Computed values

r2SCAN meta-GGA gives Y₄MgS₇ (Cm) an electron Fröhlich coupling constant of 2.43, a binding energy of the electron polaron of 69 meV, an electron effective mass including polaronic renormalisation of 1.0 m_0, a hole Fröhlich coupling constant of 2.49, a binding energy E_pol of a hole polaron of 76 meV and a h⁺ polaron eff. mass of 1.5 m_0.
r2SCAN meta-GGA gives Ba₃WO₆ (R3̄) (remark: without LO-TO splitting) a highest-frequency Γ mode without LO–TO splitting of 767 1/cm.
r2SCAN+SOC predicts that electrons in Sr3Al3N5 (P-1) has an absolute Seebeck coefficient S(T = 300 K) at doping level N = 1e+18 cm⁻³ of -356 μV K⁻¹, an absolute Seebeck coefficient S(T = 300 K) at doping level N = 1e+19 cm⁻³ of -171 μV K⁻¹, an absolute Seebeck coefficient S(T = 300 K) at doping level N = 1e+20 cm⁻³ of -49 μV K⁻¹ and an absolute Seebeck coefficient S(T = 300 K) at doping level N = 1e+21 cm⁻³ of -29 μV K⁻¹.
HSE06 hybrid DFT predicts that KY(SeO₃)₂ (Pnma) has an ion-clamped dielectric constant of 2.85, a refr. index of 1.69, a n_max − n_min of 0.101, a sub-bandgap reflectance of 0.066 and a clamped-ion polarisability of 15.3 Å³ per formula unit.
r2SCAN+U gives MgV₃O₈ (Cm) a formation energy per atom of -2.46 eV atom⁻¹.
r2SCAN+rVV10 predicts that In₂TeS₂ (I4₁md) (remark: without LO-TO splitting) has a highest-frequency Γ mode without LO–TO splitting of 349 1/cm.
r2SCAN+SOC gives electrons in the conduction band of Cs₂Cd(SeO₃)₂ (R3̄m) an absolute Seebeck coefficient S(T = 300 K) at doping level N = 1e+18 cm⁻³ of -470 μV K⁻¹, an absolute Seebeck coefficient S(T = 300 K) at doping level N = 1e+19 cm⁻³ of -276 μV K⁻¹, an absolute Seebeck coefficient S(T = 300 K) at doping level N = 1e+20 cm⁻³ of -110 μV K⁻¹ and an absolute Seebeck coefficient S(T = 300 K) at doping level N = 1e+21 cm⁻³ of -14 μV K⁻¹.
r2SCAN+rVV10 gives PtTe₂F (C2/m) (at 600 K) a κ_lat of 2.2 W/m-K, an isotope-pure lattice thermal conductivity (LTC) of 2.2 W/m-K, a lattice thermal conductivity at a grain size of 100 nm of 1.8 W/m-K, a lattice contribution to the thermal diffusivity of 1.2 mm²/s, a ρc_v of 1.81 MJ/(m³ K) and a Cv-weighted anharmonic phonon linewidth as % of frequency of 5.1.
r2SCAN+SOC gives SrCaTeSe (R3m) a S_undoped(900 K) of -378 μV K⁻¹.
r2SCAN meta-GGA predicts that Ag₄P₂S₇ (C2/c) has a wavenumber shift per unit pressure of the highest-lying mode of 4.2 cm-1/GPa, a Grüneisen parameter of the highest-frequency mode of 0.25, a minimum mode Grüneisen parameter γ_min (ω ≥ 50 cm-1) of -0.1 and a bulk modulus of 33 GPa.
r2SCAN+U gives ZnFeSi₂O₆ (C2/c) a Zn a-axis RMS displacement at 298 K of 0.094 angstrom, an rms displacement of Zn along the b axis at 298 K of 0.092 angstrom, a root-mean-square displacement of zinc along the c axis at 298 K of 0.079 angstrom, a Fe a-axis RMS displacement at 298 K of 0.087 angstrom, an rms displacement of Fe along the b axis at 298 K of 0.086 angstrom and a root-mean-square displacement of iron along the c axis at 298 K of 0.070 angstrom.
r2SCAN and r2SCAN+rVV10 gives AgGaSnSe₄ (I4̄) a no of 2.740 and a refractive index for light polarized along the c axis of 2.788.